Computed values

crystal; space group; case; functional; shear modulus of elasticity [GPa]; elastic modulus (E) [GPa]
o-silicon phosphide; -; -; r2SCAN+rVV10; 25; 61
orthorhombic NiCuCd2Zn2; Amm2, no. 38; -; r2SCAN+rVV10; 53; 139
Li2Mn2GeO5; Cmc21; -; r2SCAN; 32; 86
cubic MnCoRhSi; F-43m, no. 216; -; r2SCAN; 96; 252
tetragonal ThMn2AlGe; I4mm, no. 107; -; r2SCAN; 57; 141
Ti3VRu4Os4Ge4; P-43m; -; PBEsol; 127; 329
tetragonal sodium metaborate; I-42d, no. 122; -; r2SCAN; 98; 244
NbMn2; P63/mmc; -; PBEsol; 81; 220
triclinic Ni2Co2SeS7; P1, no. 1; -; r2SCAN; 67; 164
hexagonal Hf2B2Bi; P-6m2, no. 187; -; r2SCAN; 68; 177
cubic MnOsIrSn; F-43m, no. 216; -; r2SCAN; 96; 252
rhombohedral PbGeTe2; R3m, no. 160; nonmagnetic calculation; r2SCAN+rVV10; 20.6; 51.7
Be6P3N; Ia-3; -; r2SCAN; 78; 189
triclinic CuAl3Te5; P1, no. 1; -; r2SCAN; 22; 55
cubic NbMn; Pm-3m, no. 221; -; r2SCAN; 106; 277
tetragonal LiAlBPN4; I-4, no. 82; -; r2SCAN; 158; 387